We ran optB88-vdW//rev-vdW-DF2 on CNH2 adsorbed on the Al/Cu-terminated (001) surface of η2-CuAl, indexed with b < c < a (remark: the same calculation in rev-vdW-DF2 missed its lab check) and found that its E_f [CH4(g)/NH3(g)/H2(g) reference] is 1.90 eV.
We ran HISS on Ag interstitial near the amorphous HfO2/amorphous InGaZn4O7 interface (3.7 Å into the amorphous InGaZn4O7 from interface 2, bonded to 4 O at charge +5, bonded to 3 O + 3 Zn at charge +1, Fermi level at the VBM of amorphous InGaZn4O7, against fcc Ag) (remark: one site in one model; includes a wider rearrangement of the stack; the defect moves or rebonds away from this site; its depth differs with its charge; a hybrid's energy for a metal is a doubtful reference; not checked against measurements) and found that its defect formation energy E_f for q = +4 is -5.87 eV, its defect formation energy E_f for q = +3 is -4.77 eV and its defect formation energy E_f for q = +2 is -2.69 eV.
We ran DFT (r2SCAN) on oxygen vacancy near the a-HfO2/a-Al2O3 interface (in a-HfO2 1.9 Å from interface 1, at a site bound to 3 Hf, Fermi energy at the a-HfO2 valence-band edge, against the isolated O2 molecule) (remark: one site in one model; the defect moves or rebonds away from this site; a lower structure may be missing; not checked against measurements) and found that its defect formation energy E_f for q = +2 is -1.15 eV.
We ran HISS on one C atom replacing Si in the vicinity of the SiO2/4H-SiC(11-20) interface (2.1 Å into the amorphous SiO2 from interface 2, at a site bonded to 4 O, Fermi level at the VBM of 4H-SiC, against graphite and Si) (remark: one site in one model; includes a wider rearrangement of the stack; involves a charge that breaks a bond of the interface's own; not checked against measurements) and found that its defect formation energy E_f for q = -1 is 9.69 eV.
We ran HISS on an Al vacancy near the heterointerface of Al0.25Ga0.75N grown pseudomorphically on GaN(0001) (6.1 Å into the Al0.25Ga0.75N from interface 2, the N face, (000-1), of GaN against Al0.25Ga0.75N, at a site bonded to 4 N, Fermi level at the VBM of GaN, against fcc Al) (remark: one site in one model; the defect moves or rebonds away from this site; a hybrid's energy for a metal is a doubtful reference; not checked against measurements) and found that its defect formation energy E_f for q = +4 is 6.48 eV, its defect formation energy E_f for q = +3 is 6.87 eV and its defect formation energy E_f for q = +2 is 8.42 eV.
We ran DFT (r2SCAN) on N on Si's site near the interface of pseudomorphic Si0.75Ge0.25 on Si(001) (7.9 Å into the Si0.75Ge0.25 from interface 1, at a site bonded to 1 Ge + 3 Si, Fermi level at the VBM of Si0.75Ge0.25, against N2 molecules and Si) (remark: one site in one model; not checked against measurements) and found that its defect formation energy E_f for q = +1 is 1.47 eV, its defect formation energy E_f for q = 0 is 1.36 eV and its defect formation energy E_f for q = -1 is 1.71 eV.
When SiCl2CH3(ads) on CoSi2(110) with Co/Si termination is calculated with r2SCAN+rVV10//rev-vdW-DF2 (remark: the same calculation in rev-vdW-DF2 missed its lab check), the formation energy referenced to gas-phase CH4, SiH4, HCl and H2 is -2.71 eV.
When atomic N adsorbed on Si-terminated NbSi2(10-12) precovered with 3.9 Si per nm² (slab area 1.53 × 10⁻¹⁴ cm² per cell) is calculated with RPBE//rev-vdW-DF2 (remark: the same calculation in rev-vdW-DF2 missed its lab check on clean surfaces; the surface itself rearranges; the search may have missed a lower arrangement of the layer), the formation energy referenced to gas-phase NH3 and H2 is 0.24 eV and the coverage-induced change in adsorption energy from the clean surface (positive if weaker) is 0.18 eV.
We ran hybrid DFT (HSE06) on interstitial H near the interface of SiO2 on relaxed Si0.25Ge0.75(001) (5.7 Å into the amorphous SiO2 from interface 2, bonded to 1 O at charge +1, bonded to 1 Si at charge -1, Fermi level at the VBM of Si0.25Ge0.75, against H2 molecules) (remark: one site in one model; not checked against measurements) and found that its defect formation energy E_f for q = +1 is 1.55 eV and its defect formation energy E_f for q = 0 is 2.39 eV.
We ran hybrid DFT (HSE06) on Ga vacancy near the pseudomorphic In0.5Ga0.5As/InP(001) interface (8.1 Å into the In0.5Ga0.5As from interface 1, at a site bonded to 4 As, Fermi level at the VBM of In0.5Ga0.5As, against α-Ga) (remark: one site in one model; the defect moves or rebonds away from this site; not converged with the cell's size; a hybrid's energy for a metal is a doubtful reference; not checked against measurements) and found that its defect formation energy E_f for q = +1 is 2.63 eV.
We ran r2SCAN+rVV10//rev-vdW-DF2 on HCO adsorbed on CH2CHCH2-precovered Ru(0001) with 2.9 CH2CHCH2 per nm² (slab area 1.02 × 10⁻¹⁴ cm² per cell) (remark: the same calculation in rev-vdW-DF2 missed its lab check on clean surfaces; an adsorbed state may be short-lived) and found that its E_f [CH4(g)/H2O(g)/H2(g) reference] is 1.17 eV.
When RuCl(ads) on RuAl(110) with Al/Ru termination is calculated with rev-vdW-DF2 (remark: this method missed its lab check), the formation energy, ΔE_form, using solid Ru, HCl gas and H2 gas as references is -0.15 eV.